Simulation summary

barium magnesium ruthenium oxide (Ba2MgRuO6) (space group Fm-3m), Mn incorporated on the Ru sublattice (MnRu), 1-in-4 replacement / DFT (r2SCAN) (remark: not the ground state) / substitution energy: -0.66 eV
AlCaAsO (space group P63mc), neutral Al self-interstitial (Al(i)), 32 atoms per supercell / DFT (PBEsol) / theoretical widest gap near the Fermi level: 1.159 eV / theoretical gap between filled and empty levels: 0.000 eV
fluorite-type Sn2Pt, Sb incorporated on the Pt sublattice (SbPt), 1-in-8 replacement / DFT (PBEsol) (remark: doubtful) / substitution energy: 2.82 eV
γ-CuTi-type AgTi, Sn incorporated on the Ag sublattice (SnAg), 1-in-16 replacement / DFT-LDA / density of states within about 0.4 eV of the Fermi level: 0.631 states/eV per atom
zirconium titanium oxide (Zr2TiO6) (space group P42/mnm) / DFT-LDA / theoretical band gap: 2.48 eV
barium indium germanide (BaInGe) (space group P3m1), (11-20) surface, d_slab = 11.4 Å / mBEEF / work function: 3.54 eV
MgPt2Zn2Ga2 intermetallic (space group R-3m) / r2SCAN-L / density of states within about 0.4 eV of the Fermi level: 0.267 states/eV per atom
SrCa8Bi6 (space group R-3), (10-11) surface, 14.8 Å film / hybrid DFT (HSE06) / theoretical band gap: 0.86 eV
AcCuTeO6 (space group P312) / r2SCAN+D3(BJ) (remark: doubtful) / hole mass (harmonic mean over directions): 4.996 m_e
YGaI (space group P-3m1), sheet, 2 layers / SG4 / work function: 4.08 eV
Sc5RhAu4 intermetallic (space group P4/mmm), (110) surface, d_slab = 4.7 Å / hybrid DFT (HSE06) (remark: doubtful: it includes the strain energy of another functional's geometry) / surface energy: 1.22 J/m2
magnesium platinum palladium germanide (Mg4PtPdGe2) (space group P-6m2) / DFT (PBEsol) / elastic constant C33: 148.7 GPa / elastic constant C44: 44.51 GPa / Poisson's ratio (Hill average): 0.269 / longitudinal speed of sound in a polycrystal: 4.928 km/s / transverse speed of sound in a polycrystal: 2.769 km/s / elastic Debye temperature: 352.8 K